Relaxed structures from a DFT study of a Si vacancy near the interface of SiO2 on 4H-SiC(1-100)

They can include metastable forms and reference structures, such as a clean host or a free molecule. Learned potentials proposed many of the starting structures, and made any amorphous part.

A periodic cell (C80H4O69Si111, net moment 2 μB), relaxed in r2SCAN:
264
Lattice="12.3112 0 0 0 10.0772 0 -0.1149 0.7693 25.09" pbc="T T T"
C 4.616 7.513 0.146
Si 7.63 5.177 0.178
C 7.772 7.075 0.198
C 1.509 7.194 0.205
H 3.034 10.041 0.182
Si 10.764 5.151 0.342
Si 1.487 5.309 0.254
C 10.755 7.041 0.357
Si 3.051 2.745 1.098
C 9.179 4.55 1.135
Si 3.062 7.769 1.118
Si 6.191 7.79 1.051
C 6.193 9.685 1.147
Si 0.001 2.66 1.159
Si 6.127 2.678 1.161
Si 9.205 2.706 1.233
C 0.008 4.546 1.177
C 6.285 4.501 1.224
Si 9.229 7.761 1.195
Si 12.297 7.765 1.165
C 3.044 9.648 1.209
C 12.248 9.643 1.188
C 9.211 9.656 1.176
C 2.867 4.586 1.27
Si 1.503 0.197 2.049
Si 4.611 0.204 2.018
C 1.536 2.086 2.04
C 4.569 2.1 2.005
Si 7.691 0.195 2.093
Si 10.74 0.191 2.095
C 7.671 2.081 2.092
C 10.764 2.088 2.078
Si -0.01 5.211 2.946
Si 6.141 5.236 2.919
Si 9.201 5.219 2.923
C -0.007 7.11 2.932
C 3.073 7.146 2.91
C 6.166 7.131 2.857
C 9.225 7.116 2.948
Si 3.077 5.269 2.966
Si 1.531 2.711 3.819
Si 4.588 2.716 3.799
Si 7.676 2.715 3.843
Si 10.761 2.71 3.84
C 1.524 4.601 3.849
C 4.605 4.608 3.819
C 7.68 4.604 3.839
C 10.75 4.599 3.822
Si 7.683 7.743 3.816
Si 10.766 7.739 3.834
Si 1.529 7.752 3.821
Si 4.623 7.763 3.781
C 1.515 9.639 3.827
C 4.612 9.649 3.804
C 7.686 9.629 3.85
C 10.753 9.628 3.854
Si -0.016 0.19 4.727
Si 3.064 0.191 4.699
Si 6.141 0.194 4.709
Si 9.221 0.189 4.738
C -0.011 2.088 4.717
C 3.061 2.088 4.703
C 6.129 2.089 4.695
C 9.222 2.086 4.729
Si 1.522 5.235 5.627
Si 4.604 5.236 5.596
Si 7.683 5.235 5.608
Si 10.754 5.232 5.603
C 1.526 7.128 5.607
C 4.612 7.132 5.573
C 7.684 7.126 5.596
C 10.762 7.123 5.609
Si -0.02 2.713 6.491
Si 3.057 2.712 6.477
Si 6.138 2.712 6.466
Si 9.226 2.713 6.502
C -0.027 4.602 6.504
C 3.067 4.603 6.503
C 6.136 4.6 6.476
C 9.226 4.602 6.499
Si -0.017 7.749 6.505
Si 3.073 7.75 6.484
Si 6.148 7.753 6.477
Si 9.223 7.751 6.495
C -0.017 9.637 6.502
C 3.061 9.639 6.481
C 6.144 9.64 6.483
C 9.227 9.639 6.508
C 4.601 2.085 7.334
C 1.512 2.086 7.364
C 7.678 2.087 7.36
C 10.766 2.095 7.406
Si 1.52 10.269 7.379
Si 4.602 10.267 7.359
Si 7.684 10.27 7.376
Si 10.764 10.273 7.402
Si 6.134 5.231 8.244
C 6.155 7.124 8.248
Si -0.037 5.233 8.291
Si 3.066 5.23 8.29
Si 9.223 5.235 8.276
C -0.025 7.125 8.292
C 3.073 7.124 8.273
C 9.224 7.128 8.273
Si 1.5 2.704 9.136
Si 4.605 2.711 9.089
Si 7.675 2.714 9.131
C 7.668 4.602 9.108
Si 4.632 7.738 9.148
C 4.607 9.622 9.127
C 7.691 9.64 9.149
Si 10.764 2.72 9.196
C 1.502 4.594 9.158
C 4.619 4.6 9.177
C 10.741 4.612 9.222
Si 1.525 7.75 9.159
Si 7.687 7.755 9.156
Si 10.742 7.755 9.19
C 1.513 9.636 9.16
C 10.768 9.644 9.181
C 3.064 2.053 9.922
C 6.121 2.076 9.968
C 9.207 2.086 10.03
Si 3.071 10.233 10.016
Si 6.139 10.269 10.002
C -0.003 2.104 10.116
Si -0.012 10.277 10.09
Si 9.226 10.28 10.053
Si 1.494 5.241 10.926
Si 7.657 5.24 10.856
C 1.529 7.132 10.937
C 4.672 7.118 10.935
C 7.69 7.139 10.941
Si 4.657 5.225 10.992
Si 10.729 5.264 11.029
C 10.722 7.157 10.999
Si 3.046 2.705 11.621
Si 6.077 2.68 11.723
Si 9.219 2.691 11.805
C 3.042 4.593 11.755
C 9.13 4.568 11.787
Si 3.119 7.702 11.784
Si -0.02 7.771 11.816
Si 6.182 7.805 11.835
C 3.083 9.573 11.802
C 6.146 9.679 11.769
C 9.228 9.698 11.841
Si -0.006 2.76 11.936
C 6.216 4.554 11.867
C -0.035 4.656 11.935
Si 9.185 7.822 11.88
C -0.011 9.633 11.885
C 4.525 2.094 12.6
C 7.613 2.119 12.64
C 1.62 2.055 12.655
C 10.744 2.091 12.724
Si 1.574 10.228 12.694
Si 4.6 10.28 12.662
Si 7.657 10.331 12.681
Si 10.768 10.295 12.793
O 8.704 4.946 13.161
O 3.288 6.929 13.238
O -0.059 7.113 13.319
Si 7.161 4.449 13.535
Si 2.994 5.338 13.463
O 6.387 7.491 13.463
O 8.98 7.562 13.512
Si 0.085 5.514 13.62
H 10.676 2.479 13.751
O 7.316 2.835 13.895
O 2.129 2.526 13.956
Si 3.773 2.775 14.135
H 4.635 9.821 14.066
O 1.565 5.25 14.206
O 1.717 9.727 14.227
O 7.616 9.717 14.195
O 4.01 4.404 14.335
Si 7.659 8.086 14.339
O 10.817 9.817 14.359
O 11.365 5.097 14.788
O 6.651 5.117 14.879
O 4.204 2.074 15.499
O 2.784 7.751 15.737
Si 1.749 9.006 15.669
O 7.645 7.8 15.929
Si 11.177 9.403 15.888
O 0.227 8.515 15.961
O 10.988 3.097 16.43
Si 11.301 4.685 16.351
Si 6.088 5.169 16.392
O 5.063 6.424 16.439
O 9.947 8.665 16.598
O 11.502 0.616 16.783
Si 3.977 7.538 16.828
O 2.262 10.104 16.759
Si 4.173 2.841 16.927
O 5.452 3.8 16.974
O 2.914 3.847 17.073
O 0.416 4.935 17.115
O 10.086 5.453 17.071
O 4.611 9.038 17.098
Si 8.495 8.35 17.236
O 7.385 5.283 17.3
Si 11.652 2.037 17.458
O 0.885 2.433 17.73
Si 3.57 10.154 17.732
Si 1.495 3.933 17.823
O 4.147 1.58 17.949
O 7.759 9.647 17.931
Si 8.777 5.54 18.022
O 3.243 7.103 18.21
O 8.667 7.151 18.351
O 10.949 2.131 18.902
O 8.881 4.372 19.159
O 3.169 9.589 19.199
O 1.771 4.364 19.351
Si 7.99 10.213 19.47
Si 3.313 8.006 19.557
O 9.561 9.792 19.603
O 7.849 1.795 19.753
O 4.788 7.761 20.157
Si 8.517 3.251 20.311
O 11.661 8.153 20.343
O 2.052 7.59 20.449
O 6.986 9.319 20.431
Si 11.218 2.149 20.501
Si 10.641 9.373 20.727
Si 1.145 4.334 20.841
O 0.126 3.09 20.949
O 11.509 10.716 21.019
O 9.848 2.763 21.101
O 0.345 5.737 21.06
Si 0.583 7.341 21.062
Si 6.088 8.085 21.058
O 6.907 6.694 21.257
O 7.744 4.188 21.427
O 2.342 4.061 21.917
O 9.646 8.986 21.934
Si 7.771 5.651 22.165
O 9.219 6.429 22.344
O 5.495 8.436 22.511
O 0.619 7.91 22.564
Si 9.36 7.896 23.058
O 2.932 9.042 23.051
Si 2.702 4.465 23.446
O 4.055 5.362 23.546
Si 1.42 8.819 23.611
Si 4.469 9.069 23.557
O 7.312 5.461 23.72
O 0.768 10.324 23.672
O 4.971 10.633 23.667
O 7.665 0.916 23.848
O 10.505 0.879 23.885
O 1.411 5.376 23.885
O 7.991 8.254 23.903
H 10.709 5.496 24.025
O 10.643 8.13 24.03
Si 6.19 1.163 24.535
Si 11.991 1.051 24.561
Si 9.084 1.215 24.598
O 2.849 3.239 24.557
O -0.085 2.668 24.769
O 6.009 2.767 24.757
O 9.098 2.836 24.823

A periodic cell (C80H4O69Si111), relaxed in r2SCAN:
264
Lattice="12.3112 0 0 0 10.0772 0 -0.1149 0.7693 25.09" pbc="T T T"
C 4.878 5.508 0.031
Si 7.598 5.202 0.136
C 4.703 7.017 0.126
C 7.775 7.089 0.177
H 3.064 10.011 0.165
Si 10.723 5.154 0.334
C 1.461 7.287 0.254
C 10.737 7.045 0.37
Si 1.46 5.449 0.506
C 5.88 4.701 0.918
Si 6.002 2.72 1.069
C 9.099 4.557 1.104
Si 3.053 7.72 1.143
Si 6.19 7.768 1.065
C 6.16 9.638 1.144
Si 9.154 2.713 1.204
Si 12.29 2.651 1.162
C 12.259 4.535 1.179
Si 9.211 7.774 1.191
Si 12.252 7.794 1.198
C 3.075 9.599 1.183
C 9.179 9.673 1.166
C 12.213 9.655 1.184
Si 3.037 2.866 1.438
Si 1.497 0.159 2.034
Si 4.599 0.18 2.032
C 7.578 2.128 2.017
Si 7.642 0.21 2.071
Si 10.707 0.205 2.089
C 1.482 2.034 2.065
C 4.585 2.052 2.059
C 10.714 2.097 2.057
Si 2.936 5.023 2.692
Si 6.038 5.247 2.839
C 6.14 7.127 2.849
Si 9.141 5.218 2.899
Si 12.239 5.188 2.949
C 3.053 7.051 2.875
C 9.188 7.114 2.935
C 12.264 7.092 2.937
C 4.545 4.592 3.749
Si 1.47 2.68 3.83
Si 4.574 2.706 3.815
Si 7.612 2.713 3.802
Si 10.713 2.702 3.827
C 1.451 4.558 3.813
C 7.592 4.6 3.752
C 10.679 4.589 3.805
Si 1.52 7.695 3.796
Si 4.57 7.718 3.766
Si 7.65 7.744 3.804
Si 10.731 7.73 3.83
C 1.494 9.596 3.809
C 4.58 9.613 3.802
C 7.651 9.634 3.828
C 10.717 9.619 3.84
Si 3.033 0.167 4.689
Si 6.105 0.178 4.704
Si 9.184 0.185 4.722
Si 12.267 0.163 4.711
C 3.025 2.067 4.694
C 6.103 2.071 4.701
C 9.166 2.082 4.696
C 12.243 2.058 4.716
Si 4.551 5.219 5.536
Si 1.492 5.209 5.579
Si 7.624 5.224 5.557
Si 10.71 5.219 5.584
C 1.5 7.101 5.591
C 4.579 7.112 5.559
C 7.65 7.118 5.576
C 10.727 7.111 5.6
C 6.09 4.588 6.44
Si 3.022 2.694 6.463
Si 6.108 2.7 6.458
Si 9.182 2.702 6.479
Si 12.251 2.696 6.48
C 3.03 4.583 6.473
C 9.172 4.592 6.463
C 12.248 4.587 6.478
Si 3.041 7.73 6.469
Si 6.112 7.737 6.461
Si 9.19 7.74 6.481
Si 12.269 7.729 6.488
C 3.03 9.62 6.472
C 6.115 9.624 6.475
C 9.194 9.629 6.493
C 12.265 9.617 6.489
C 4.57 2.07 7.324
Si 4.572 10.252 7.348
C 1.475 2.071 7.354
C 7.645 2.076 7.354
C 10.724 2.082 7.391
Si 1.489 10.253 7.368
Si 7.654 10.259 7.367
Si 10.734 10.259 7.387
Si 6.102 5.219 8.214
Si 9.187 5.223 8.249
C 6.13 7.111 8.233
Si 3.037 5.215 8.264
Si 12.247 5.218 8.266
C 3.047 7.11 8.261
C 9.196 7.117 8.26
C 12.261 7.111 8.278
Si 1.471 2.692 9.124
Si 4.577 2.699 9.075
Si 7.647 2.703 9.12
C 1.473 4.582 9.143
C 7.636 4.591 9.086
Si 1.5 7.736 9.147
Si 4.609 7.726 9.133
Si 7.661 7.744 9.145
C 4.583 9.611 9.117
C 7.667 9.629 9.143
Si 10.733 2.708 9.181
C 4.592 4.588 9.154
C 10.711 4.6 9.199
Si 10.719 7.742 9.176
C 1.487 9.623 9.152
C 10.743 9.632 9.171
C 3.037 2.043 9.914
C 6.093 2.067 9.959
C 9.18 2.075 10.021
Si 3.047 10.223 10.003
Si 6.114 10.259 9.992
Si 9.205 10.269 10.048
C -0.032 2.094 10.107
Si -0.037 10.266 10.084
Si 7.635 5.232 10.834
Si 1.472 5.231 10.915
C 1.508 7.122 10.93
C 4.657 7.111 10.922
C 7.672 7.131 10.934
Si 4.637 5.217 10.968
Si 10.709 5.254 11.012
C 10.704 7.147 10.989
Si 3.026 2.696 11.613
Si 6.054 2.674 11.713
C 3.027 4.585 11.739
Si 9.198 2.683 11.791
C 9.112 4.559 11.763
Si 3.103 7.696 11.767
Si -0.04 7.759 11.812
Si 6.166 7.799 11.831
C 3.066 9.566 11.787
C 6.128 9.673 11.763
C 9.216 9.692 11.845
Si -0.027 2.751 11.928
C 6.196 4.548 11.851
C 12.254 4.647 11.937
Si 9.169 7.814 11.873
C -0.029 9.623 11.888
C 4.504 2.088 12.598
C 7.592 2.116 12.631
C 1.601 2.046 12.651
C 10.722 2.088 12.719
Si 1.564 10.217 12.687
Si 4.581 10.274 12.652
Si 7.639 10.328 12.674
Si 10.758 10.293 12.807
O 8.694 4.945 13.136
O 3.286 6.93 13.223
O 12.224 7.101 13.317
Si 2.997 5.338 13.442
Si 7.149 4.452 13.512
O 6.384 7.497 13.464
O 8.976 7.562 13.509
Si 0.084 5.506 13.631
H 10.653 2.486 13.741
O 7.299 2.841 13.884
O 2.109 2.523 13.953
Si 3.753 2.778 14.132
H 4.615 9.814 14.057
O 1.575 5.256 14.191
O 1.74 9.707 14.217
O 7.606 9.721 14.192
O 4.005 4.405 14.324
Si 7.659 8.091 14.338
O 10.85 9.86 14.394
O 6.655 5.142 14.853
O 11.445 5.097 14.873
O 4.173 2.096 15.51
O 2.831 7.733 15.738
Si 1.796 8.993 15.661
O 7.677 7.821 15.936
Si 11.228 9.435 15.92
O 0.269 8.528 15.974
Si 11.433 4.695 16.441
Si 6.165 5.153 16.388
O 11.127 3.106 16.524
O 5.117 6.391 16.504
O 9.99 8.693 16.618
O 2.329 10.098 16.737
Si 4.015 7.51 16.84
O 11.579 0.622 16.86
Si 4.251 2.843 16.944
O 5.567 3.756 16.944
O 4.659 9.007 17.109
O 3.057 3.903 17.21
O 0.537 4.937 17.246
O 7.505 5.25 17.239
O 10.218 5.471 17.153
Si 8.538 8.357 17.242
Si 11.815 2.039 17.527
Si 3.628 10.145 17.718
O 1.061 2.424 17.759
O 4.237 1.558 17.94
Si 1.629 3.937 17.949
Si 8.858 5.537 18.026
O 7.82 9.647 17.973
O 3.246 7.099 18.216
O 8.7 7.147 18.348
O 11.194 2.191 19.008
O 8.948 4.37 19.17
O 3.2 9.596 19.188
O 1.907 4.303 19.51
Si 3.363 8.018 19.549
Si 8.089 10.207 19.506
O 9.67 9.809 19.607
O 7.979 1.787 19.808
O 4.873 7.785 20.077
Si 8.648 3.25 20.336
O 11.753 8.165 20.339
O 2.148 7.608 20.512
O 7.078 9.312 20.477
Si 11.402 2.193 20.615
Si 10.74 9.391 20.742
Si 1.323 4.365 21.024
Si 6.156 8.053 21.019
O 11.607 0.649 21.084
O 10.004 2.828 21.13
O 0.467 5.748 21.146
Si 0.661 7.362 21.095
O 0.327 3.087 21.18
O 6.974 6.655 21.179
O 7.845 4.169 21.446
O 9.718 8.993 21.925
Si 7.836 5.651 22.133
O 2.56 4.308 22.155
O 9.258 6.451 22.343
O 5.492 8.271 22.476
O 0.615 7.952 22.583
Si 9.388 7.922 23.055
O 2.949 8.925 23.146
Si 4.498 8.84 23.586
Si 2.88 4.719 23.705
O 7.303 5.484 23.672
Si 1.403 8.835 23.66
O 0.794 10.362 23.674
O 4.984 10.402 23.735
O 7.636 0.917 23.848
O 10.494 0.896 23.88
O 7.997 8.276 23.874
H 10.675 5.51 24.014
O 4.26 5.68 24.009
O 10.65 8.153 24.047
O 1.632 5.646 24.089
Si 6.156 1.093 24.543
Si 11.984 1.061 24.558
Si 9.064 1.224 24.588
O 5.877 2.7 24.705
O -0.079 2.678 24.76
O 9.064 2.847 24.79
O 2.978 3.57 24.84

A periodic cell (C80H4O69Si111), relaxed in r2SCAN:
264
Lattice="12.3112 0 0 0 10.0772 0 -0.1149 0.7693 25.09" pbc="T T T"
C 3.971 5.572 0.063
H 3.047 10.034 0.129
C 4.458 6.992 0.165
C 1.437 7.212 0.245
Si 7.39 4.857 0.329
Si 1.38 5.347 0.311
C 7.662 6.895 0.253
Si 10.683 5.112 0.375
C 10.691 7.003 0.384
Si 6.309 2.718 0.898
Si 0.014 2.652 1.15
Si 3.137 2.857 1.06
C 3.124 4.833 1.068
Si 6.128 7.651 1.108
C 6.169 9.562 1.141
Si 9.218 2.643 1.238
C 9.123 4.476 1.183
C 12.281 4.539 1.196
Si 9.146 7.677 1.211
Si 2.998 7.793 1.164
Si 12.228 7.773 1.19
C 9.195 9.589 1.176
C 3.075 9.657 1.16
C 12.249 9.651 1.185
C 4.675 2.204 1.895
Si 1.53 0.227 2.019
Si 4.644 0.247 1.971
C 1.61 2.142 1.977
Si 7.673 0.141 2.084
Si 10.729 0.164 2.093
C 7.677 2.025 2.064
C 10.79 2.057 2.069
Si 9.19 5.185 2.942
Si 3.104 5.319 2.92
Si 6.214 5.26 2.858
C 12.287 7.118 2.945
C 3.058 7.191 2.932
C 6.14 7.157 2.916
Si 12.292 5.217 2.962
C 9.205 7.086 2.972
Si 4.632 2.755 3.737
Si 1.561 2.738 3.786
Si 7.677 2.705 3.811
Si 10.77 2.706 3.83
C 1.559 4.629 3.796
C 4.626 4.638 3.766
C 10.758 4.592 3.832
Si 7.672 7.742 3.838
Si 10.744 7.733 3.844
Si 1.511 7.78 3.828
Si 4.617 7.806 3.799
C 1.521 9.669 3.801
C 4.611 9.696 3.774
C 7.692 4.586 3.86
C 7.687 9.624 3.854
C 10.752 9.622 3.853
Si -0.012 0.204 4.71
Si 3.072 0.224 4.679
Si 6.143 0.211 4.697
Si 9.221 0.192 4.732
C 0.012 2.101 4.69
C 3.091 2.117 4.659
C 6.136 2.101 4.676
C 9.229 2.086 4.714
Si 1.536 5.248 5.597
Si 7.687 5.23 5.609
Si 10.755 5.232 5.606
Si 4.615 5.254 5.557
C 1.522 7.144 5.603
C 7.681 7.123 5.607
C 10.758 7.124 5.617
C 4.606 7.154 5.573
Si 3.072 2.729 6.447
Si 6.142 2.723 6.447
Si -0.007 2.723 6.472
Si 9.231 2.718 6.489
C -0.011 4.612 6.487
C 3.077 4.619 6.479
C 6.132 4.609 6.464
C 9.232 4.605 6.505
Si -0.021 7.758 6.503
Si 3.07 7.766 6.479
Si 6.147 7.762 6.475
Si 9.22 7.754 6.498
C -0.013 9.647 6.488
C 9.228 9.643 6.504
C 3.063 9.656 6.462
C 6.144 9.651 6.473
C 1.524 2.099 7.344
C 4.606 2.096 7.318
C 7.68 2.095 7.348
Si 4.604 10.279 7.347
C 10.775 2.102 7.389
Si 1.524 10.281 7.366
Si 7.685 10.279 7.368
Si 10.768 10.281 7.392
Si 6.132 5.239 8.233
C 6.153 7.133 8.246
Si -0.03 5.24 8.278
Si 3.069 5.24 8.273
Si 9.227 5.24 8.274
C -0.026 7.134 8.288
C 3.071 7.136 8.266
C 9.223 7.134 8.275
Si 1.505 2.713 9.12
Si 4.606 2.72 9.075
Si 7.676 2.722 9.118
C 1.506 4.603 9.148
C 7.667 4.609 9.1
Si 4.631 7.748 9.142
C 4.607 9.632 9.117
C 7.691 9.648 9.143
Si 10.769 2.727 9.182
C 4.619 4.609 9.166
C 10.748 4.618 9.216
Si 1.524 7.758 9.154
Si 7.686 7.762 9.154
Si 10.742 7.762 9.188
C 1.514 9.645 9.15
C 10.77 9.651 9.174
C 3.067 2.061 9.912
C 6.121 2.084 9.958
C 9.21 2.094 10.019
Si 3.072 10.241 10.007
Si 6.139 10.277 9.993
Si 9.228 10.287 10.046
C 0.002 2.111 10.104
Si -0.011 10.284 10.083
Si 7.655 5.247 10.847
Si 1.494 5.247 10.92
C 1.526 7.139 10.935
C 4.671 7.126 10.929
C 7.689 7.146 10.94
Si 4.656 5.232 10.982
Si 10.731 5.269 11.023
C 10.721 7.162 10.998
Si 3.046 2.711 11.611
Si 6.076 2.688 11.713
C 3.043 4.598 11.749
Si 9.219 2.697 11.794
C 9.13 4.574 11.778
Si 3.119 7.708 11.777
Si -0.022 7.773 11.817
Si 6.181 7.813 11.832
C 3.082 9.58 11.794
C 6.146 9.687 11.762
C 9.229 9.705 11.839
Si -0.005 2.765 11.925
C 6.214 4.561 11.86
C -0.035 4.66 11.935
Si 9.183 7.828 11.879
C -0.012 9.636 11.885
C 1.62 2.059 12.646
C 4.524 2.101 12.594
C 7.612 2.127 12.632
C 10.745 2.098 12.716
Si 1.575 10.232 12.687
Si 4.6 10.287 12.653
Si 7.656 10.338 12.676
Si 10.768 10.302 12.795
O 8.704 4.956 13.152
O 3.289 6.934 13.232
O 12.242 7.111 13.321
Si 7.159 4.459 13.525
Si 2.995 5.343 13.457
O 6.385 7.503 13.462
O 8.978 7.573 13.514
Si 0.084 5.512 13.628
H 10.677 2.493 13.739
O 2.125 2.532 13.948
O 7.317 2.846 13.886
Si 3.769 2.781 14.128
H 4.633 9.828 14.058
O 1.568 5.257 14.205
O 1.719 9.726 14.221
O 7.613 9.728 14.192
O 4.007 4.408 14.334
Si 7.657 8.097 14.34
O 10.817 9.839 14.372
O 11.384 5.088 14.819
O 6.644 5.129 14.869
O 4.187 2.074 15.495
O 2.783 7.741 15.726
Si 1.748 8.999 15.659
O 7.641 7.812 15.934
Si 11.175 9.411 15.899
O 0.224 8.518 15.958
Si 11.323 4.677 16.384
Si 6.099 5.157 16.387
O 11.012 3.089 16.485
O 5.053 6.397 16.47
O 9.941 8.677 16.612
O 11.51 0.608 16.82
Si 3.961 7.515 16.83
O 2.268 10.092 16.753
Si 4.192 2.83 16.927
O 5.486 3.771 16.959
O 2.958 3.863 17.115
O 0.443 4.929 17.145
O 10.111 5.437 17.119
O 4.605 9.009 17.112
Si 8.491 8.343 17.25
O 7.406 5.272 17.281
Si 11.699 2.024 17.493
O 0.941 2.419 17.715
Si 3.57 10.139 17.729
Si 1.527 3.926 17.839
O 4.162 1.561 17.942
Si 8.779 5.523 18.041
O 7.749 9.623 17.977
O 3.187 7.095 18.2
O 8.665 7.138 18.358
O 11.061 2.121 18.969
O 8.849 4.354 19.186
O 3.156 9.582 19.199
O 1.782 4.333 19.385
Si 3.283 7.995 19.547
Si 7.966 10.179 19.521
O 9.539 9.786 19.667
O 7.847 1.762 19.81
O 4.768 7.722 20.117
Si 8.516 3.228 20.346
O 11.634 8.164 20.371
O 2.03 7.599 20.47
O 6.952 9.269 20.475
Si 11.265 2.149 20.576
Si 10.597 9.358 20.804
Si 1.166 4.36 20.872
Si 6.073 7.981 21.035
O 9.884 2.795 21.111
O 0.203 3.07 21.066
O 0.323 5.739 21.056
Si 0.553 7.348 21.073
O 11.466 10.705 21.117
O 6.911 6.599 21.186
O 7.712 4.112 21.474
O 2.44 4.286 21.942
O 9.582 8.892 21.971
Si 7.693 5.58 22.213
O 9.152 6.331 22.413
O 5.435 8.155 22.51
O 0.566 7.889 22.588
Si 9.277 7.804 23.108
O 2.904 8.882 23.105
Si 2.651 4.614 23.5
Si 1.369 8.79 23.641
Si 4.44 8.765 23.589
O 7.115 5.444 23.728
O 0.789 10.321 23.673
O 4.991 10.293 23.738
O 7.692 0.761 23.831
O 10.515 0.844 23.886
O 1.32 5.424 23.922
O 3.869 5.789 23.926
O 7.901 8.096 23.968
H 10.662 5.449 24.062
O 10.572 8.087 24.057
Si 6.205 0.953 24.517
O 2.955 3.366 24.493
Si 11.994 1.044 24.558
Si 9.082 1.141 24.601
O 5.967 2.546 24.629
O -0.063 2.664 24.75
O 9.08 2.763 24.821
